Computed values

## gas-phase dissociation PdH(hfac)⁻ → PdH⁻ + hfac, hfac: hexafluoroacetylacetonato
ωB97M-V//ωB97X-D3(BJ) results
remark: not checked against measurements
ΔE_diss(0 K): 4.29 eV

## gas-phase dissociation SbH2(OSiMe3)⁺ (in loosely held pieces) → SbH2⁺ + OSiMe3
ωB97M-V//ωB97X-D3(BJ) results
remark: not checked against measurements
ΔE_diss(0 K): 3.71 eV

## gas-phase dissociation GaCl2(hmds)⁻ → GaCl(hmds) + Cl⁻, hmds: bis(trimethylsilyl)amido
ωB97M-V//ωB97X-D3(BJ) results
remark: not checked against measurements
ΔE_diss(0 K): 2.17 eV

## gas-phase dissociation SbCl3(NHMe2)⁻ → SbCl2(NHMe2)⁻ + Cl
ωB97M-V//ωB97X-D3(BJ) results
remark: not checked against measurements
ΔE_diss(0 K): 3.14 eV

## gas-phase dissociation NbF4(NHtBu)⁺ → NbF4 + NHtBu⁺ (rearranged)
ωB97M-V//ωB97X-D3(BJ) results
remark: not checked against measurements; the ion is at best metastable
ΔE_diss(0 K): -0.83 eV

## gas-phase dissociation Y(OH)(OiPr)2⁺ → Y(OH)(OiPr)⁺ + OiPr
ωB97M-V//ωB97X-D3(BJ) results
remark: not checked against measurements
ΔE_diss(0 K): 1.75 eV

## gas-phase dissociation Zr(NMe2)3(SMe)⁺ → Zr(NMe2)3⁺ + SMe
ωB97M-V//ωB97X-D3(BJ) results
remark: not checked against measurements
ΔE_diss(0 K): 1.89 eV

## gas-phase dissociation BMe2(CH2SiMe3)⁺ → BMe(CH2SiMe3)⁺ + CH3
ωB97M-V//ωB97X-D3(BJ) results
remark: not checked against measurements
ΔE_diss(0 K): 0.81 eV